{"formula": "Rb2AgRhCl6", "case": "(10-10) film, about 12 Å thick (on the ordered crystal's own axes), with Cs for the outermost Rb", "xc": "DFT-HSE06", "ionization potential (IP) [eV]": 5.74}
{"formula": "tetragonal Br4Cl2PdRb2", "sg": "I4/mmm", "case": "neutral chlorine vacancy, periodic cell with 36 atoms", "xc": "TASK", "total spin moment per cell [Bohr magnetons]": 1, "maximum local spin moment [Bohr magnetons]": 0.525}
{"formula": "AuIrTi", "case": "(100)-oriented slab, ca. 13 Å thick, in the ordered crystal's own setting", "xc": "DFT-HSE06", "calculated E_g [eV]": 0.00}
{"formula": "CaCo4In6", "sg": "I-42m", "case": "(001) surface, 9.5 Å film", "xc": "DFT-HSE06", "electron work function [eV]": 4.43}
{"formula": "K2AgAuSeS", "sg": "Cm", "xc": "DFT-PBEsol", "E_form [eV atom⁻¹]": -0.65}
{"formula": "tetragonal BaLa2Zn3", "sg": "P4/mmm", "case": "(110) surface plane, film 8.0 angstroms in thickness", "xc": "DFT-PBEsol", "surface energy [J/m2]": 0.74}
{"formula": "monoclinic Ag2HgS3SeSi", "sg": "Cm", "case": "(010) surface plane, film 7.9 angstroms in thickness", "xc": "WC", "remark": "doubtful: it includes the strain energy of another functional's geometry", "surface energy [J/m2]": 0.40}
{"formula": "orthorhombic BeHgS2", "sg": "Pmn21", "case": "(100) surface plane, film 5.5 angstroms in thickness", "xc": "DFT (LDA)", "CBM depth below vacuum [eV]": 4.32}
{"formula": "Ca3ZrPd4", "sg": "P4/mmm", "case": "(110) surface, 4.8 Å film", "xc": "DFT-HSE06", "average DOS within approximately ±0.2 eV of the Fermi level [states/eV per atom]": 0.436}
{"formula": "tetragonal Ni4Pd3Pt", "sg": "I4/mmm", "case": "(100) surface plane, film 9.4 angstroms in thickness", "xc": "AM05", "average DOS within approximately ±0.2 eV of the Fermi level [states/eV per atom]": 1.736, "spin polarization near the Fermi level [%]": -69.37, "maximum local spin moment [Bohr magnetons]": 0.859}
{"formula": "Ge2BiInTe5", "sg": "P3m1", "case": "Pb substituting for In, 1 in 4", "xc": "r2SCAN+rVV10", "a-axis lattice constant [Å]": 4.243, "lattice parameter c [Å]": 17.60, "avg. dopant–NN distance (6 neighbors) [Å]": 3.113, "relative change in mean atomic volume [%]": 0.938}
{"formula": "MnFe4Ni5", "sg": "P4/m", "xc": "DFT-PBEsol", "a-axis lattice constant [Å]": 5.516, "lattice parameter c [Å]": 3.540, "density [g/cc]": 8.815, "mean nearest-neighbor separation [Å]": 2.455, "closest atom–atom distance [Å]": 2.445}
{"formula": "Ti8Ta4CoNi3", "sg": "I4/mmm", "xc": "DFT-PBEsol", "cell volume per atom [Å³/atom]": 15.0}
{"formula": "orthorhombic FeMnNi4Pd2", "sg": "Pmm2", "case": "neutral antisite iron on the nickel sublattice (site 4 of 4), 32-site supercell, all Δμ = 0 relative to the elemental phases", "xc": "MACE-MPA-0 (machine-learned potential)", "E_form [eV]": 0.26}
{"formula": "tetragonal silver gallium selenide", "sg": "P-4m2", "case": "substitutional zinc on the gallium site, site fraction 1/8", "xc": "mBEEF", "remark": "doubtful: it includes the strain energy of another functional's geometry", "substitutional energy [eV]": 0.42}
{"formula": "tetragonal Ag2Cu4Ni", "sg": "I4mm", "case": "(100) surface plane, film 5.5 angstroms in thickness", "xc": "EAM (force field)", "remark": "doubtful: the cells may differ in a second way, such as a distortion that only some of them made, so their differences needn't come from the stated change", "surface energy [J/m2]": 1.41}
{"formula": "tetragonal Ge2LaRu2Sr", "sg": "P4mm", "case": "substitutional gallium on the germanium site (site 1 of 2), site fraction 1/8", "xc": "PET-OMat-S (machine-learned potential)", "substitutional energy [eV]": 0.53}
{"formula": "hexagonal C2PSeTi4", "sg": "P-6m2", "case": "(11-20) surface plane, film 4.8 angstroms in thickness", "xc": "SOGGA", "electron work function [eV]": 4.20}
{"formula": "rhombohedral Br6PbRb4", "sg": "R-3c", "case": "substitutional gallium on the lead site, site fraction 1/4", "xc": "DFT-PBEsol", "total spin moment per cell [Bohr magnetons]": 1, "maximum local spin moment [Bohr magnetons]": 0.353}
{"formula": "tetragonal Ga4GeSe2Si", "sg": "I-4", "xc": "DFT-HSE06", "calculated E_g [eV]": 1.47}
{"formula": "monoclinic RuTaTi4", "sg": "C2/m", "xc": "vdW-DF3-opt1", "calculated E_g [eV]": 0.00}
{"formula": "BaSrRhH5", "sg": "Imm2", "xc": "AM05", "remark": "doubtful: it includes the strain energy of another functional's geometry", "mixing enthalpy with respect to I4mm Sr2RhH5 and I4mm Ba2RhH5 [meV atom⁻¹]": 9.743}
{"formula": "NaO2Br", "sg": "P21/c", "case": "(010) surface, 11.3 Å film", "xc": "DFT-r2SCAN", "CBM depth below vacuum [eV]": 2.48}
{"formula": "tetragonal InPd7Sb2", "sg": "I4/mmm", "case": "(100) surface plane, film 6.0 angstroms in thickness", "xc": "DFT-PBEsol", "electron work function [eV]": 4.50}
{"formula": "Cu2HfS3", "sg": "C2/m", "case": "(110) surface, 7.2 Å film", "xc": "SOGGA", "ionization potential (IP) [eV]": 5.29}
{"formula": "orthorhombic BaMgS2", "sg": "Pmmn", "case": "(001) surface plane, film 9.4 angstroms in thickness", "xc": "DFT-r2SCAN", "CBM depth below vacuum [eV]": 1.88}
{"formula": "monoclinic Cd2HgMg2S5", "sg": "Cm", "xc": "DFT-HSE06", "a-axis lattice constant [Å]": 21.32, "unit-cell edge length b [Å]": 4.113, "lattice parameter c [Å]": 5.781, "density [g/cc]": 4.317, "mean nearest-neighbor separation [Å]": 2.482, "∠(a, c) of the conventional cell [degrees]": 105.7}
{"formula": "cubic AlCTi3", "sg": "Pm-3m", "case": "substitutional niobium on the aluminum site, 25% Nb doping", "xc": "DFT-PBEsol", "average DOS within approximately ±0.4 eV of the Fermi level [states/eV per atom]": 0.781}
{"formula": "monoclinic GaInN2", "sg": "Pc", "case": "neutral hydrogen interstitial, 32-site supercell, all Δμ = 0 relative to the elemental phases", "xc": "DFT-r2SCAN", "E_form [eV]": 1.59}
{"formula": "orthorhombic CdHgSe5Zn3", "sg": "Imm2", "case": "(100) surface plane, film 8.2 angstroms in thickness", "xc": "DFT-PBEsol", "CBM depth below vacuum [eV]": 4.28}
{"formula": "trigonal Cd4Hg2Se3Te3", "sg": "P3m1", "xc": "DFT-HSE06", "calculated widest DOS gap near the Fermi level E_F [eV]": 0.363, "calculated E_gap (HOMO-LUMO) [eV]": 0.363}
{"formula": "tetragonal Ga4Pt3Y2Zn", "sg": "P-4m2", "xc": "r2SCAN+SOC", "average DOS within approximately ±0.4 eV of the Fermi level [states/eV per atom]": 0.471}